Relaxed structures from a DFT study of Ge on Si's site at the C core of the Frank partial of vacancy type in SiC (P63mc)

They can include metastable forms and reference structures, such as a clean host or a free molecule. Learned potentials proposed many of the starting structures, and made any amorphous part.

The defect in the dipole's cell (C360GeSi359, charge +2), relaxed in r2SCAN:
720
Lattice="15.9459 -19.0004 0.0069 16.0182 19.0004 0.1043 0 0 12.3107" pbc="T T T"
Si 17.687 -13.535 0.034
C 17.71 -11.623 0.045
Si 15.935 -10.964 0.029
C 15.94 -9.072 0.035
C 3.539 2.268 0.022
Si 5.328 2.998 0.05
Si 21.258 -10.866 0.07
C 21.256 -8.986 0.066
Si 19.476 -8.425 0.058
Si 24.801 -8.038 0.072
C 19.49 -6.542 0.069
Si 15.998 -5.934 0.054
Si 21.245 -5.861 0.076
C 16.053 -4.064 0.078
C 21.264 -3.997 0.09
Si 12.591 -3.363 0.06
Si 17.815 -3.438 0.093
C 17.892 -1.565 0.128
C 12.732 -1.533 0.121
Si 11.035 -0.907 0.141
Si 16.157 -0.939 0.124
Si 21.368 -0.911 0.142
Si 14.393 1.543 0.144
C 8.957 2.84 0.112
C 14.285 3.402 0.126
C 19.485 3.423 0.141
Si 10.728 3.741 0.12
Si 21.241 3.991 0.14
Si 16.029 4.055 0.127
C 5.347 4.923 0.065
C 10.676 5.593 0.103
Si 7.1 5.762 0.085
C 16.003 5.928 0.11
C 21.267 5.852 0.104
Si 12.454 6.372 0.105
Si 17.766 6.573 0.108
C 7.121 7.659 0.077
C 12.465 8.247 0.092
C 17.766 8.466 0.09
Si 10.659 8.681 0.086
Si 15.99 9.079 0.089
C 10.664 10.559 0.071
C 11.041 0.888 0.172
C 16.126 0.926 0.15
Si 9.244 1.009 0.25
Si 19.54 1.553 0.2
C 21.274 0.917 0.29
C 8.043 -3.365 1.34
Si 7.999 -5.262 1.432
C 25.254 0.463 1.357
C 16.751 -16.741 1.536
C 13.221 -14.037 1.527
Si 15.014 -13.482 1.548
C 9.726 -11.106 1.52
Si 13.282 -10.828 1.546
C 7.947 -8.399 1.493
Si 11.525 -8.167 1.529
C 11.545 -6.287 1.53
C 6.182 -5.672 1.484
Si 9.863 -3.067 1.546
C 2.634 -2.884 1.483
Si 4.463 -2.294 1.472
Si 24.233 -1.103 1.543
C 4.418 -0.324 1.533
Si 0.741 0.336 1.508
Si 27.173 0.532 1.502
C 18.594 -14.178 1.577
Si 20.373 -13.476 1.602
C 15.037 -11.567 1.563
C 20.391 -11.564 1.606
Si 18.597 -10.978 1.589
C 18.601 -9.086 1.592
C 13.274 -8.939 1.552
C 23.927 -8.747 1.611
Si 16.833 -8.453 1.58
Si 22.122 -8.298 1.607
C 16.857 -6.567 1.592
C 22.125 -6.433 1.613
Si 18.622 -5.934 1.608
Si 13.363 -5.85 1.567
Si 23.872 -5.708 1.606
C 18.662 -4.063 1.628
C 13.432 -4 1.597
C 23.851 -3.889 1.601
Si 15.213 -3.427 1.62
Si 20.41 -3.402 1.635
Si 25.503 -2.975 1.6
C 29.108 -2.934 1.586
C 30.867 -0.302 1.59
Si 6.133 0.427 1.59
C 6.285 2.358 1.586
C 27.352 2.521 1.586
Si 2.614 2.908 1.554
Si 29.168 3.029 1.611
Si 8.02 3.314 1.643
Si 23.867 3.799 1.582
C 8.014 5.21 1.629
C 23.924 5.645 1.593
C 13.363 5.833 1.646
Si 25.744 5.998 1.611
Si 9.771 6.096 1.639
Si 15.122 6.535 1.646
Si 20.409 6.51 1.64
C 9.794 7.974 1.626
Si 7.98 8.379 1.615
C 15.12 8.421 1.631
C 20.414 8.394 1.622
Si 23.99 8.712 1.607
Si 13.328 8.94 1.628
Si 18.654 9.081 1.626
C 13.32 10.839 1.612
C 18.645 10.984 1.613
Si 11.512 11.297 1.608
Si 22.208 11.41 1.605
Si 16.861 11.637 1.611
C 11.499 13.211 1.598
C 16.849 13.563 1.599
Si 13.218 14.087 1.593
Si 18.646 14.181 1.596
Si 14.962 16.757 1.587
C 15.306 -1.561 1.658
C 20.503 -1.542 1.673
C 10.027 -1.227 1.696
Si 13.587 -0.931 1.662
Si 18.747 -0.936 1.672
C 13.57 0.913 1.685
C 18.697 0.928 1.726
Si 11.835 1.49 1.704
Si 16.963 1.561 1.693
C 11.666 3.303 1.663
C 16.889 3.437 1.669
C 22.083 3.361 1.684
Si 13.407 3.984 1.662
Si 18.637 4.057 1.674
C 18.634 5.933 1.65
C 8.83 -0.186 1.807
Si 22.163 1.517 1.869
C 7.48 -0.683 2.11
Si 7.233 -2.552 2.824
Si 24.47 1.276 2.84
C 14.021 -16.689 3.046
Si 8.858 -7.876 3.028
C 8.861 -5.983 2.989
Si 5.333 -4.943 3.022
C 5.378 -2.966 2.995
C 1.681 -0.311 3.048
Si 15.843 -16.086 3.072
C 15.897 -14.165 3.089
Si 17.688 -13.537 3.112
Si 12.37 -13.3 3.065
C 17.71 -11.625 3.122
C 12.38 -11.389 3.08
Si 15.935 -10.964 3.106
Si 21.259 -10.869 3.146
Si 10.634 -10.582 3.062
C 15.941 -9.073 3.113
C 21.256 -8.988 3.143
C 10.608 -8.693 3.062
Si 14.186 -8.374 3.096
Si 19.477 -8.426 3.135
Si 24.801 -8.039 3.149
C 14.216 -6.499 3.107
C 19.491 -6.542 3.146
C 24.805 -6.17 3.145
Si 15.999 -5.934 3.131
Si 10.69 -5.607 3.063
Si 26.525 -5.268 3.143
C 10.754 -3.742 3.086
Si 12.592 -3.363 3.134
Si 23 -3.314 3.139
C 26.497 -3.34 3.137
Si 28.155 -2.334 3.119
C 23.162 -1.418 3.112
C 28.048 -0.27 3.068
Si 3.484 0.342 3.078
Si 29.936 0.359 3.119
C 3.544 2.266 3.097
Si 5.333 2.977 3.13
C 24.686 3.093 3.102
Si 26.53 3.324 3.13
C 5.356 4.903 3.135
C 26.591 5.244 3.15
Si 23.066 6.326 3.142
C 23.071 8.199 3.145
C 10.664 10.559 3.148
C 21.308 10.85 3.146
Si 14.176 11.552 3.148
Si 19.545 11.593 3.148
C 14.151 13.495 3.135
C 19.544 13.523 3.136
Si 15.932 14.191 3.136
C 15.903 16.123 3.127
Si 17.721 16.758 3.132
Si 21.245 -5.861 3.153
C 16.055 -4.064 3.156
C 21.263 -3.997 3.168
Si 17.816 -3.438 3.171
C 17.893 -1.566 3.205
C 12.743 -1.535 3.2
Si 11.049 -0.908 3.22
Si 16.159 -0.94 3.2
Si 21.367 -0.911 3.22
C 16.13 0.926 3.228
Si 14.399 1.544 3.221
C 8.959 2.832 3.19
C 14.286 3.402 3.203
C 19.485 3.423 3.218
Si 10.731 3.739 3.198
Si 21.241 3.991 3.217
Si 16.029 4.055 3.205
C 10.677 5.591 3.181
Si 7.104 5.756 3.162
C 16.003 5.928 3.188
C 21.267 5.852 3.182
Si 12.455 6.371 3.183
Si 17.766 6.573 3.186
C 7.122 7.654 3.154
C 12.465 8.247 3.169
C 17.766 8.467 3.168
Si 10.659 8.68 3.163
Si 21.32 8.955 3.157
Si 15.99 9.08 3.167
C 15.976 10.984 3.153
C 11.053 0.888 3.253
Si 9.252 0.996 3.329
Si 19.539 1.552 3.278
C 21.273 0.917 3.368
C 8.054 -3.378 4.399
C 25.254 0.463 4.434
Si 8.004 -5.27 4.504
C 16.756 -16.741 4.614
C 13.221 -14.037 4.604
Si 15.014 -13.482 4.626
C 15.037 -11.568 4.64
C 9.726 -11.106 4.598
Si 13.282 -10.828 4.623
C 13.274 -8.939 4.629
C 7.948 -8.399 4.569
Si 11.525 -8.168 4.605
C 11.547 -6.289 4.605
Si 13.364 -5.851 4.644
C 6.185 -5.671 4.562
Si 9.87 -3.067 4.617
C 2.638 -2.884 4.561
Si 4.469 -2.292 4.551
Si 24.233 -1.103 4.62
C 4.421 -0.321 4.612
Si 0.753 0.336 4.587
Si 27.173 0.532 4.579
Si 2.62 2.906 4.636
C 18.597 -14.18 4.654
Si 20.378 -13.483 4.678
C 20.393 -11.569 4.68
Si 18.598 -10.981 4.665
C 18.602 -9.088 4.669
C 23.927 -8.748 4.688
Si 16.834 -8.454 4.658
Si 22.122 -8.298 4.684
C 16.857 -6.568 4.671
C 22.125 -6.433 4.69
Si 18.622 -5.934 4.686
Si 23.872 -5.708 4.683
C 18.662 -4.063 4.707
C 13.435 -4.001 4.671
C 23.851 -3.889 4.679
Si 15.215 -3.428 4.696
Si 20.41 -3.402 4.714
Si 25.502 -2.975 4.677
C 29.109 -2.933 4.663
C 15.312 -1.562 4.735
Si 13.595 -0.931 4.738
C 30.875 -0.302 4.666
Si 6.141 0.411 4.705
C 6.29 2.347 4.671
C 27.352 2.521 4.663
Si 29.168 3.029 4.688
Si 8.022 3.31 4.723
C 11.668 3.304 4.742
C 16.888 3.437 4.747
Si 23.867 3.799 4.659
Si 13.408 3.985 4.74
C 8.015 5.207 4.707
C 23.924 5.645 4.671
C 13.364 5.833 4.724
C 18.634 5.933 4.728
Si 25.744 5.998 4.689
Si 9.771 6.095 4.717
Si 15.122 6.535 4.724
Si 20.409 6.51 4.718
C 9.794 7.974 4.704
Si 7.981 8.379 4.692
C 15.12 8.421 4.708
C 20.414 8.394 4.699
Si 23.99 8.712 4.684
Si 13.328 8.94 4.705
Si 18.654 9.082 4.703
C 13.32 10.839 4.69
C 18.646 10.985 4.69
Si 11.513 11.298 4.685
Si 22.208 11.41 4.683
Si 16.861 11.637 4.689
C 11.499 13.212 4.675
C 16.85 13.563 4.676
Si 13.219 14.088 4.671
Si 18.648 14.183 4.674
Si 14.965 16.757 4.663
C 20.502 -1.542 4.751
C 10.031 -1.228 4.769
Si 18.747 -0.936 4.751
C 13.58 0.913 4.762
C 18.697 0.928 4.805
Si 11.849 1.492 4.779
Si 16.962 1.561 4.772
C 22.082 3.361 4.762
Si 18.636 4.057 4.752
C 8.828 -0.18 4.896
Si 22.163 1.517 4.946
C 7.465 -0.708 5.192
Si 7.234 -2.542 5.864
Si 24.47 1.275 5.917
C 14.022 -16.689 6.122
Si 15.844 -16.086 6.149
Si 12.37 -13.3 6.143
Si 10.635 -10.582 6.14
C 10.609 -8.694 6.14
Si 8.86 -7.879 6.105
C 8.864 -5.988 6.063
Si 10.693 -5.61 6.138
Si 5.333 -4.939 6.1
C 5.381 -2.965 6.074
C 1.689 -0.31 6.13
C 28.048 -0.27 6.143
C 15.897 -14.164 6.166
Si 17.689 -13.537 6.189
C 17.71 -11.625 6.199
C 12.38 -11.389 6.158
Si 15.935 -10.964 6.183
Si 21.259 -10.868 6.221
C 15.941 -9.073 6.191
C 21.256 -8.988 6.22
Si 14.186 -8.374 6.174
Si 19.476 -8.426 6.213
Si 24.801 -8.039 6.226
C 14.214 -6.498 6.186
C 19.49 -6.542 6.224
C 24.805 -6.17 6.222
Si 15.998 -5.934 6.209
Si 21.245 -5.861 6.231
Si 26.525 -5.268 6.22
C 16.053 -4.064 6.235
C 21.263 -3.997 6.246
C 10.765 -3.747 6.155
Si 12.597 -3.365 6.208
Si 17.815 -3.438 6.249
Si 23 -3.314 6.216
C 26.497 -3.34 6.214
Si 28.155 -2.334 6.196
C 23.162 -1.418 6.19
Si 3.506 0.343 6.174
Si 29.936 0.359 6.194
C 3.551 2.268 6.18
Si 5.342 2.976 6.224
C 24.686 3.093 6.179
Si 26.53 3.324 6.208
C 5.356 4.907 6.212
C 26.591 5.244 6.228
Si 7.104 5.758 6.239
Si 23.067 6.326 6.219
C 7.122 7.656 6.231
C 12.465 8.247 6.247
C 23.072 8.2 6.222
C 17.766 8.467 6.245
Si 10.659 8.681 6.241
Si 21.32 8.956 6.234
Si 15.99 9.08 6.244
C 10.664 10.559 6.226
C 21.308 10.85 6.224
C 15.976 10.984 6.23
Si 14.176 11.552 6.226
Si 19.545 11.593 6.226
C 14.151 13.495 6.212
C 19.544 13.523 6.214
Si 15.931 14.191 6.213
C 15.902 16.123 6.203
Si 17.72 16.759 6.208
C 17.892 -1.566 6.284
C 12.75 -1.536 6.275
Si 11.06 -0.906 6.286
Si 16.158 -0.94 6.281
Si 21.367 -0.911 6.298
C 11.069 0.89 6.324
C 16.129 0.926 6.309
Si 14.397 1.543 6.303
C 8.96 2.839 6.274
C 14.285 3.402 6.283
C 19.485 3.423 6.296
Si 10.731 3.741 6.278
Si 21.241 3.991 6.295
Si 16.029 4.055 6.283
C 10.677 5.592 6.26
C 16.003 5.928 6.266
C 21.268 5.852 6.259
Si 12.455 6.372 6.261
Si 17.766 6.573 6.263
C 21.274 0.917 6.445
Si 9.274 1.011 6.369
Si 19.539 1.552 6.356
C 8.079 -3.394 7.425
C 25.254 0.463 7.511
C 7.948 -8.397 7.648
C 6.182 -5.669 7.641
Si 8.003 -5.274 7.574
C 2.629 -2.883 7.636
Si 4.456 -2.282 7.628
C 16.753 -16.741 7.69
C 18.596 -14.177 7.731
C 13.221 -14.037 7.682
Si 15.015 -13.482 7.703
C 15.037 -11.567 7.717
C 9.726 -11.105 7.676
Si 18.597 -10.977 7.742
Si 13.282 -10.828 7.701
C 18.6 -9.086 7.747
C 13.273 -8.938 7.707
Si 16.833 -8.453 7.735
Si 11.524 -8.167 7.684
C 16.856 -6.567 7.748
C 11.543 -6.286 7.686
Si 13.362 -5.85 7.723
Si 9.882 -3.078 7.682
C 29.108 -2.934 7.74
Si 24.233 -1.103 7.698
C 4.426 -0.319 7.717
C 30.868 -0.302 7.74
Si 0.741 0.335 7.66
Si 27.174 0.532 7.656
C 27.352 2.521 7.74
Si 2.619 2.908 7.714
Si 23.867 3.799 7.737
C 23.924 5.645 7.748
Si 13.218 14.087 7.748
Si 14.962 16.756 7.74
Si 20.374 -13.472 7.752
C 20.391 -11.562 7.755
C 23.927 -8.746 7.765
Si 22.122 -8.298 7.762
C 22.125 -6.433 7.768
Si 18.621 -5.934 7.764
Si 23.872 -5.708 7.761
C 18.662 -4.063 7.785
C 13.429 -3.999 7.753
C 23.851 -3.889 7.756
Si 15.212 -3.427 7.776
Si 20.41 -3.402 7.791
Si 25.503 -2.975 7.755
C 15.307 -1.562 7.817
C 20.503 -1.542 7.829
C 10.047 -1.238 7.837
Si 13.588 -0.932 7.821
Si 18.747 -0.936 7.829
C 13.571 0.913 7.846
C 6.285 2.406 7.773
Si 29.169 3.029 7.765
Si 8.012 3.323 7.802
C 11.665 3.303 7.823
C 16.889 3.437 7.825
C 22.083 3.361 7.839
Si 13.407 3.984 7.819
Si 18.637 4.057 7.83
C 8.016 5.217 7.786
C 13.363 5.833 7.802
C 18.634 5.933 7.805
Si 25.744 5.999 7.767
Si 9.77 6.098 7.794
Si 15.122 6.535 7.801
Si 20.409 6.51 7.796
C 9.794 7.976 7.782
Si 7.981 8.381 7.77
C 15.12 8.421 7.786
C 20.414 8.393 7.777
Si 23.99 8.713 7.762
Si 13.328 8.94 7.783
Si 18.654 9.081 7.78
C 13.32 10.839 7.767
C 18.645 10.983 7.766
Si 11.512 11.298 7.763
Si 22.207 11.411 7.761
Si 16.86 11.637 7.766
C 11.499 13.212 7.752
C 16.847 13.562 7.753
Si 18.644 14.182 7.751
C 8.863 -0.213 7.882
C 18.697 0.928 7.883
Si 11.837 1.49 7.86
Si 16.963 1.561 7.851
Si 22.163 1.517 8.024
C 7.536 -0.64 8.144
Si 6.098 0.513 8.175
Ge 7.24 -2.541 8.971
Si 24.471 1.275 8.995
C 8.857 -5.977 9.147
C 14.021 -16.689 9.2
Si 15.843 -16.086 9.226
C 15.897 -14.164 9.243
Si 12.37 -13.299 9.22
C 12.38 -11.388 9.236
Si 10.634 -10.581 9.218
C 10.607 -8.691 9.218
Si 8.857 -7.874 9.184
Si 10.687 -5.607 9.22
Si 5.32 -4.949 9.179
C 10.748 -3.741 9.245
C 5.315 -2.984 9.158
C 1.653 -0.313 9.204
C 28.047 -0.27 9.222
Si 3.451 0.326 9.243
Si 17.689 -13.535 9.267
C 17.711 -11.623 9.277
Si 15.935 -10.963 9.261
Si 21.257 -10.866 9.3
C 15.94 -9.072 9.268
C 21.255 -8.986 9.298
Si 14.185 -8.374 9.252
Si 19.476 -8.425 9.291
Si 24.801 -8.038 9.304
C 14.213 -6.498 9.264
C 19.49 -6.541 9.302
C 24.805 -6.17 9.3
Si 15.998 -5.934 9.287
Si 21.244 -5.861 9.308
Si 26.525 -5.269 9.298
C 16.053 -4.064 9.312
C 21.264 -3.997 9.323
Si 12.587 -3.364 9.291
Si 17.815 -3.438 9.327
Si 23 -3.314 9.294
C 26.497 -3.34 9.292
Si 28.155 -2.335 9.274
C 23.163 -1.418 9.267
Si 29.934 0.358 9.272
C 3.543 2.27 9.257
C 8.951 2.841 9.349
Si 5.331 3.032 9.301
C 24.686 3.093 9.257
Si 26.531 3.324 9.285
C 5.344 4.942 9.295
C 26.591 5.245 9.305
C 10.675 5.593 9.337
Si 7.101 5.767 9.318
C 16.003 5.928 9.343
C 21.268 5.852 9.337
Si 23.067 6.327 9.297
Si 12.454 6.372 9.338
Si 17.766 6.573 9.341
C 7.122 7.662 9.309
C 12.465 8.247 9.325
C 23.072 8.201 9.3
C 17.766 8.467 9.323
Si 10.659 8.682 9.319
Si 21.319 8.955 9.312
Si 15.99 9.079 9.322
C 10.664 10.56 9.304
C 21.306 10.849 9.301
C 15.976 10.983 9.307
Si 14.175 11.552 9.303
Si 19.541 11.589 9.304
C 14.149 13.493 9.29
C 19.535 13.516 9.292
Si 15.928 14.188 9.291
C 15.896 16.119 9.281
Si 17.711 16.756 9.286
C 17.892 -1.565 9.362
C 12.732 -1.534 9.359
Si 11.034 -0.912 9.379
Si 16.157 -0.939 9.359
Si 21.367 -0.911 9.375
C 11.03 0.883 9.405
C 16.129 0.926 9.386
Si 14.396 1.543 9.38
Si 19.54 1.553 9.434
C 14.286 3.402 9.36
C 19.485 3.423 9.374
Si 10.728 3.741 9.355
Si 21.241 3.991 9.373
Si 16.029 4.055 9.361
C 21.274 0.917 9.523
Si 9.232 1.012 9.478
C 8.065 -3.393 10.633
Si 6.088 0.459 10.62
C 25.254 0.463 10.589
C 7.948 -8.396 10.726
C 6.178 -5.674 10.717
Si 7.997 -5.278 10.673
C 2.618 -2.89 10.719
Si 4.437 -2.285 10.717
Si 0.735 0.335 10.743
Si 27.174 0.532 10.735
C 16.75 -16.741 10.769
C 18.594 -14.176 10.81
C 13.221 -14.037 10.759
Si 15.015 -13.482 10.781
Si 20.37 -13.465 10.838
C 15.037 -11.567 10.795
C 20.389 -11.557 10.839
C 9.726 -11.105 10.753
Si 18.595 -10.975 10.821
Si 13.281 -10.827 10.779
C 18.599 -9.084 10.825
C 13.273 -8.938 10.785
C 23.927 -8.746 10.844
Si 16.833 -8.452 10.813
Si 22.122 -8.297 10.84
Si 11.524 -8.166 10.762
C 16.856 -6.567 10.826
C 22.125 -6.433 10.846
C 11.543 -6.286 10.764
Si 18.621 -5.934 10.841
Si 13.361 -5.85 10.801
Si 23.872 -5.708 10.839
C 13.428 -3.999 10.83
C 23.851 -3.889 10.834
Si 9.872 -3.073 10.791
Si 25.503 -2.976 10.833
C 29.107 -2.935 10.818
Si 24.233 -1.103 10.776
C 4.362 -0.333 10.785
C 30.864 -0.303 10.822
C 6.269 2.42 10.846
C 27.352 2.52 10.818
Si 2.614 2.909 10.79
Si 29.168 3.029 10.843
Si 23.868 3.8 10.815
C 23.924 5.645 10.826
Si 25.744 5.999 10.844
Si 7.98 8.382 10.849
Si 23.99 8.713 10.84
C 13.32 10.838 10.845
C 18.644 10.982 10.846
Si 11.512 11.298 10.841
Si 22.205 11.409 10.838
Si 16.859 11.635 10.844
C 11.498 13.211 10.83
C 16.844 13.56 10.832
Si 13.218 14.087 10.826
Si 18.639 14.179 10.83
Si 14.961 16.756 10.819
C 18.662 -4.063 10.862
Si 15.211 -3.427 10.853
Si 20.41 -3.402 10.869
C 15.305 -1.561 10.892
C 20.503 -1.542 10.907
C 9.999 -1.23 10.931
Si 13.586 -0.932 10.897
Si 18.747 -0.936 10.906
C 13.565 0.913 10.917
Si 11.83 1.49 10.937
Si 16.963 1.561 10.928
Si 8 3.323 10.88
C 11.665 3.302 10.896
C 16.889 3.437 10.903
C 22.083 3.361 10.917
Si 13.407 3.984 10.895
Si 18.637 4.057 10.908
C 8.014 5.218 10.863
C 13.362 5.832 10.88
C 18.634 5.933 10.883
Si 9.769 6.098 10.872
Si 15.122 6.535 10.879
Si 20.409 6.51 10.873
C 9.794 7.977 10.86
C 15.12 8.421 10.864
C 20.414 8.393 10.855
Si 13.328 8.94 10.861
Si 18.654 9.08 10.859
C 8.776 -0.206 11.041
C 18.697 0.928 10.96
Si 22.164 1.517 11.102
C 7.416 -0.677 11.361
Si 7.214 -2.534 12.064
Si 24.471 1.275 12.073
C 8.86 -5.984 12.229
C 5.366 -2.97 12.229
C 14.02 -16.689 12.278
Si 15.841 -16.086 12.305
C 15.896 -14.164 12.322
Si 12.37 -13.3 12.298
C 12.38 -11.389 12.313
Si 10.634 -10.581 12.295
C 10.608 -8.693 12.296
Si 14.185 -8.374 12.33
Si 8.858 -7.877 12.264
C 14.214 -6.498 12.34
Si 10.689 -5.608 12.299
Si 5.328 -4.943 12.255
C 10.756 -3.743 12.328
C 23.163 -1.418 12.345
C 1.666 -0.311 12.287
C 28.046 -0.271 12.301
Si 3.474 0.336 12.307
C 24.686 3.093 12.335
C 24.805 -6.17 12.378
Si 26.525 -5.269 12.376
Si 23 -3.314 12.371
C 26.496 -3.34 12.37
Si 28.154 -2.334 12.352
Si 29.933 0.358 12.352
Si 26.53 3.323 12.363
C 26.591 5.244 12.383
Si 23.067 6.326 12.374
C 23.072 8.2 12.378
Si 21.319 8.955 12.39
C 21.307 10.849 12.38
C 15.976 10.983 12.386
Si 14.175 11.552 12.382
Si 19.543 11.591 12.381
C 14.149 13.493 12.368
C 19.54 13.52 12.369
Si 15.929 14.189 12.369
C 15.897 16.121 12.361
Si 17.712 16.758 12.366
